First-principles data

Q: What does harmonic transition-state theory on RPBE//rev-vdW-DF2 give for the elementary step Mo(C6H6)2* → Mo(C6H6)* + C6H6* over Mo(110) in the presence of 9.1 preadsorbed CO species per nm² (in-plane cell area 1.75 nm²) (remark: the barrier may be too high, as the path starts above the reactants' lowest state; the path may rise further; any barrier to entering the layer is left out; only an estimate, as no saddle converged; may be too fast, as any rise to the separated fragments isn't counted)?
A: The log10 of the reaction probability per collision from the gas (300 °C, if the layer doesn't block it) is -21.2.

Q: What does harmonic transition-state theory on r2SCAN+rVV10//rev-vdW-DF2 give for SiH4* → SiH3* + H* on Cl-precovered, Si-terminated tetragonal WSi2(112) (8.0 Cl/nm²) (in-plane cell area 1.24 nm²) (remark: the same calculation in rev-vdW-DF2 missed its lab check on clean surfaces' barriers; the layer has a lower arrangement that the search missed; the surface itself rearranges; counts from the reactant's rearranged layer; may include a further rebuilding of the surface)?
A: The log10 of the reaction probability per collision from the gas (300 °C, if the layer doesn't block it) is -15.1.

Task: estimate the harmonic transition-state theory on optB88-vdW//rev-vdW-DF2 result for the reaction SiH3Cl* → SiH2Cl* + H* on Si-terminated NiSi2(111) precovered with 7.8 CO per nm² (in-plane cell area 1.15 nm²) (remark: the same calculation in rev-vdW-DF2 missed its lab check on clean surfaces' barriers; the layer has a lower arrangement that the search missed; the surface itself rearranges; counts from the reactant's rearranged layer; the layer is metastable).
Answer: log10 of the reaction probability per collision from the gas (300 °C, if the layer doesn't block it) -8.3

Task: estimate the harmonic transition-state theory on RPBE//rev-vdW-DF2 result for the reaction HCOOH* → HCOO* + H* on Rh(111) precovered with 1.9 (EtCp) per nm² (1.57 nm² cell) (remark: any barrier to entering the layer is left out).
Answer: log10 of the reaction probability per collision from the gas (300 °C, if the layer doesn't block it) -6.8

Q: What does harmonic transition-state theory on RPBE//rev-vdW-DF2 give for the decomposition of NH3* to NH2* + H* over Al/Co-terminated CoAl(110) in the presence of preadsorbed atomic iodine (3.3 atoms/nm²) (in-plane cell area 0.91 nm²) (remark: any barrier to entering the layer is left out)?
A: The log10 of the reaction probability per collision from the gas (300 °C, if the layer doesn't block it) is -7.3.

Q: What does harmonic transition-state theory on RPBE//rev-vdW-DF2 give for cleavage of SiH3N(CH3)2* into SiH2N(CH3)2* + H* on a tetragonal MoSi2(112) slab terminated by Si and pre-covered by 4.0 N(CH3)2 per nm² (in-plane cell area 1.24 nm²) (remark: the surface itself rearranges; may be too fast, as any rise to the separated fragments isn't counted)?
A: The log10 of the reaction probability per collision from the gas (300 °C, if the layer doesn't block it) is -27.5.

Task: estimate the harmonic transition-state theory on r2SCAN+rVV10//rev-vdW-DF2 result for the reaction Ir(EtCp)(CO)2* → Ir(cyclo[C(CHCH3)CHCHCHCH])(CO)2* + H* on Ir(111) precovered with 1.9 (EtCp) per nm² (in-plane cell area 1.61 nm²) (remark: the same calculation in rev-vdW-DF2 missed its lab check on clean surfaces' barriers; may be too fast, as any rise to the separated fragments isn't counted).
Answer: log10 of the reaction probability per collision from the gas (300 °C, if the layer doesn't block it) 0.0

Q: What does harmonic transition-state theory on RPBE//rev-vdW-DF2 give for the reaction chd* → cyclo[CH2CHCHCHCHCH]* + H* on Ru(0001) precovered with 1.9 (MeCp) per nm² (1.59 nm² cell, chd: 1,3-cyclohexadiene) (remark: any barrier to entering the layer is left out; may be too fast, as any rise to the separated fragments isn't counted)?
A: The log10 of the reaction probability per collision from the gas (300 °C, if the layer doesn't block it) is -6.3.

Q: What does harmonic transition-state theory on RPBE//rev-vdW-DF2 give for SiH2I2* → SiH2I* + I* on Cl-precovered, Si-terminated NbSi2(10-12) (9.1 Cl/nm²) (in-plane cell area 1.53 nm²) (remark: the layer has a lower arrangement that the search missed; the surface itself rearranges; counts from the reactant's rearranged layer; the top may be too high, as its layer is in a higher form than the reactant's; the search may have missed a lower arrangement of the layer; may include a further rebuilding of the surface)?
A: The log10 of the reaction probability per collision from the gas (300 °C, if the layer doesn't block it) is -43.2.

Task: estimate the harmonic transition-state theory on RPBE//rev-vdW-DF2 result for the reaction Co(acac)2* → Co(acac)* + acac* on Co/Si-terminated CoSi(100) precovered with 1.9 acac per nm² (1.56 nm² cell, acac: acetylacetonate) (remark: a lower path may have been missed; only an estimate, as no saddle converged; may be too fast, as any rise to the separated fragments isn't counted).
Answer: log10 of the reaction probability per collision from the gas (300 °C, if the layer doesn't block it) -38.1

Task: estimate the harmonic transition-state theory on optB88-vdW//rev-vdW-DF2 result for the reaction Si3H8* → SiH3SiH2SiH2* + H* on Si-terminated TaSi2(10-12) precovered with 7.9 CH3O per nm² (in-plane cell area 1.53 nm²) (remark: the same calculation in rev-vdW-DF2 missed its lab check on clean surfaces' barriers; the layer has a lower arrangement that the search missed; the surface itself rearranges; counts from the reactant's rearranged layer; the top may be too high, as its layer is in a higher form than the reactant's; the search may have missed a lower arrangement of the layer; may include a further rebuilding of the surface; getting through the layer probably has a higher barrier).
Answer: log10 of the reaction probability per collision from the gas (300 °C, if the layer doesn't block it) -13.4

Task: estimate the harmonic transition-state theory on r2SCAN+rVV10//rev-vdW-DF2 result for the reaction SiCl4* → SiCl3* + Cl* on Si-terminated PtSi(011) (axes b < a < c) precovered with 5.7 Cl per nm² (in-plane cell area 1.58 nm²) (remark: the same calculation in rev-vdW-DF2 missed its lab check on clean surfaces' barriers; the barrier may be too high, as the path starts above the reactants' lowest state; the saddle has no imaginary mode on a rigid slab; the layer rearranges into a higher form than its reference, and a lower one may exist; may be too fast, as any rise to the separated fragments isn't counted).
Answer: log10 of the reaction probability per collision from the gas (300 °C, if the layer doesn't block it) -21.3

Q: What does harmonic transition-state theory on r2SCAN+rVV10//rev-vdW-DF2 give for SiH3Cl* ⟶ SiH2Cl* + H* on a 15.2 nm⁻² F-precovered, Si-terminated RhSi(011) surface (MnP type, b < a < c) (in-plane cell area 1.58 nm²) (remark: the same calculation in rev-vdW-DF2 missed its lab check on clean surfaces' barriers; the layer has a lower arrangement that the search missed; the surface itself rearranges; counts from the reactant's rearranged layer; the top may be too high, as its layer is in a higher form than the reactant's; may include a further rebuilding of the surface; the layer is metastable; a lower path, on which other bonds change too, may exist; only an estimate, as no saddle converged; may be too fast, as any rise to the separated fragments isn't counted; a reactant or product has no intact minimum)?
A: The log10 of the reaction probability per collision from the gas (300 °C, if the layer doesn't block it) is -17.0.

Task: estimate the harmonic transition-state theory on r2SCAN+rVV10//rev-vdW-DF2 result for the reaction Ti(N(CH3)2)3(Cp)* → Ti(N(CH3)2)2(Cp)* + N(CH3)2* on Si-terminated C54-TiSi2(111) precovered with 8.8 Cl per nm² (in-plane cell area 1.82 nm²) (remark: the same calculation in rev-vdW-DF2 missed its lab check on clean surfaces' barriers; the surface itself rearranges; counts from the reactant's rearranged layer; the top may be too high, as its layer is in a higher form than the reactant's; may include a further rebuilding of the surface; any barrier to entering the layer is left out; may be too fast, as any rise to the separated fragments isn't counted).
Answer: log10 of the reaction probability per collision from the gas (300 °C, if the layer doesn't block it) -9.9

Task: estimate the harmonic transition-state theory on optB88-vdW//rev-vdW-DF2 result for MoOCl4* dissociation to MoOCl3* + Cl* over Si-precovered, Si-terminated Mo3Si(110) (8.9 adatoms/nm²) (in-plane cell area 1.35 nm²) (remark: the same calculation in rev-vdW-DF2 missed its lab check on clean surfaces' barriers; no saddle, as the path falls straight to the products; may be too fast, as any rise to the separated fragments isn't counted).
Answer: log10 of the reaction probability per collision from the gas (300 °C) 0.0

Task: estimate the harmonic transition-state theory on r2SCAN+rVV10//rev-vdW-DF2 result for the surface reaction NiCl2(ads) → NiCl(ads) + Cl(ads) on Al/Ni-terminated NiAl(110) with 22.4 Ni adatoms per nm² (in-plane cell area 0.94 nm²) (remark: the same calculation in rev-vdW-DF2 missed its lab check on clean surfaces' barriers; the saddle has no imaginary mode on a rigid slab; the surface itself rearranges; may include the slab's own magnetism; the program warned about an electronic state; the layer rearranges into a higher form than its reference, and a lower one may exist; the saddle is mainly another motion than the bond's breaking).
Answer: log10 of the reaction probability per collision from the gas (300 °C) 0.0